With r2SCAN meta-GGA, we obtain for Fe$_{7}$Co [Fm$\bar{3}$m] a unit cell dimension a of 7.254 Å, a calculated density of 7.828 g/cm³ and an average nearest-neighbor distance of 2.565 Å.
Calculations on Nb$_{5}$V$_{2}$ [I4/mmm] (-1.2% biaxial strain in the (001) plane) with r2SCAN meta-GGA yield a unit cell dimension a of 3.186 Å, a unit-cell edge length c of 22.76 Å, a calculated density of 8.140 g/cm³, an average nearest-neighbor distance of 2.753 Å, a smallest first-neighbour distance of vanadium of 2.646 Å and a largest V–ligand distance in the first coordination shell of 3.287 Å.
With GGA-PBEsol, we obtain for NiAg$_{2}$Mn$_{2}$O$_{6}$ [R3] a unit cell dimension a of 4.968 Å, a unit-cell edge length c of 17.14 Å, a calculated density of 6.531 g/cm³ and an average nearest-neighbor distance of 2.009 Å.
In experiments on CdTe (cubic, F-43m), the density is 5.86 g/cm³. Calculations on CdTe [P4$_{2}$/mnm] with HSE06 hybrid DFT yield a unit cell dimension a of 7.994 Å, a unit-cell edge length c of 4.661 Å, a calculated density of 5.352 g/cm³, an average nearest-neighbor distance of 2.818 Å, a smallest first-neighbour distance of cadmium of 2.818 Å and a largest Cd–ligand distance in the first coordination shell of 2.877 Å.
With r2SCAN meta-GGA, we obtain for CoPt$_{3}$Ni$_{4}$ [C2/m] a unit cell dimension a of 16.77 Å, a b of 2.663 Å, a unit-cell edge length c of 4.587 Å, a calculated density of 14.31 g/cm³, an average nearest-neighbor distance of 2.545 Å and a ∠(a, c) of the conventional cell of 95.16 degrees.
With r2SCAN meta-GGA, we obtain for Sc$_{8}$Pt$_{4}$Cu$_{2}$ZnCd [P2/m] (-2.4% biaxial strain in the (001) plane) a unit cell dimension a of 7.879 Å, a b of 4.558 Å, a unit-cell edge length c of 8.244 Å, a calculated density of 8.541 g/cm³, an average nearest-neighbor distance of 2.763 Å and a smallest first-neighbour distance of platinum of 2.754 Å.
Calculations on Cu4Hg2SnGeSe8 [Amm2] with r2SCAN meta-GGA yield a unit cell dimension a of 8.252 Å, a b of 8.251 Å, a unit-cell edge length c of 11.27 Å, a calculated density of 6.397 g/cm³, an average nearest-neighbor distance of 2.458 Å and a smallest first-neighbour distance of selenium of 2.411 Å.
In experiments on unstrained AgF2 (orthorhombic, Pbca), the density is 5.942 g/cm³. With r2SCAN+D3(BJ), we obtain for AgF$_{2}$ [Cmce] (+1.5% biaxial strain in the (010) plane) a unit cell dimension a of 5.768 Å, a b of 5.553 Å, a unit-cell edge length c of 5.271 Å, a calculated density of 5.739 g/cm³, an average nearest-neighbor distance of 2.088 Å and a smallest first-neighbour distance of silver of 2.088 Å.
With r2SCAN meta-GGA, we obtain for V$_{3}$WCo$_{4}$Ge$_{4}$ [Pm] a unit cell dimension a of 6.059 Å, a b of 3.628 Å, a unit-cell edge length c of 6.938 Å, a calculated density of 9.397 g/cm³, an average nearest-neighbor distance of 2.377 Å and a ∠(a, c) of the conventional cell of 90.12 degrees.
With r2SCAN meta-GGA, we obtain for AuZnGa$_{2}$ [Cmcm] a unit cell dimension a of 3.925 Å, a b of 8.928 Å, a unit-cell edge length c of 7.936 Å, a calculated density of 9.597 g/cm³ and an average nearest-neighbor distance of 2.537 Å.
Calculations on BaSrHfS4 [I4mm] with HSE06 hybrid DFT yield a unit cell dimension a of 4.926 Å, a unit-cell edge length c of 15.40 Å, a calculated density of 4.724 g/cm³ and an average nearest-neighbor distance of 2.633 Å.
With rev-vdW-DF2, we obtain for HCl$_{3}$ [P2$_{1}$/m] a unit cell dimension a of 4.930 Å, a unit-cell edge length c of 10.14 Å, a calculated density of 1.914 g/cm³, an average nearest-neighbor distance of 1.657 Å and a ∠(a, c) of the conventional cell of 103.0 degrees.
Calculations on Sr$_{3}$RuFe$_{2}$O$_{9}$ [P$\bar{3}$m1] (-1% biaxial strain in the (11-20) plane) with r2SCAN meta-GGA yield a unit cell dimension a of 5.466 Å, a unit-cell edge length c of 6.684 Å, a calculated density of 5.903 g/cm³, an average nearest-neighbor distance of 2.088 Å, a smallest first-neighbour distance of strontium of 2.720 Å and a largest Sr–ligand distance in the first coordination shell of 2.766 Å.
With rev-vdW-DF2, we obtain for WS$_{3}$ [Pbcn] (at 1 GPa) a unit cell dimension a of 8.255 Å, a b of 10.92 Å, a unit-cell edge length c of 8.251 Å, a calculated density of 5.003 g/cm³, an average nearest-neighbor distance of 2.210 Å and a smallest first-neighbour distance of sulfur of 2.122 Å.
Calculations on TlMgSbBr6 [P312] (at 2 GPa) with HSE06 hybrid DFT yield a unit cell dimension a of 7.026 Å, a unit-cell edge length c of 6.788 Å, a calculated density of 4.749 g/cm³, an average nearest-neighbor distance of 2.726 Å, a smallest first-neighbour distance of antimony of 2.781 Å and a largest Sb–ligand distance in the first coordination shell of 2.781 Å.
With r2SCAN meta-GGA, we obtain for InB$_{3}$P$_{3}$As [Cm] (-0.5% biaxial strain in the (001) plane) a unit cell dimension a of 12.93 Å, a b of 3.424 Å, a unit-cell edge length c of 6.152 Å, a calculated density of 4.267 g/cm³, an average nearest-neighbor distance of 2.064 Å and a smallest first-neighbour distance of indium of 2.372 Å.